DFT results

| Compound | System | Functional | Remark | d_O-Ti [angstrom] | Surface–adsorbate O–Si bond length [angstrom] | H-bond distance as acceptor, measured to the H on the donor O [angstrom] |
|---|---|---|---|---|---|---|
| hydroxylated (001) face of anatase-phase TiO2 bearing 4.7 terminal OH groups per square nanometer | surface O atom (bonded to Ti, and to Si of the adsorbate; accepting an H bond from O; 0.1 Å above the adsorbate-free surface's top heavy atom) beside the adsorbed product of the step O-H* + SiH3(NiPr2) → O-SiH3* + HNiPr2, areal coverage of 0.78 per square nanometer | r2SCAN+rVV10 | the real surface's full reconstruction is left out; the product may have lower forms | 1.84 | 1.66 | 1.64 |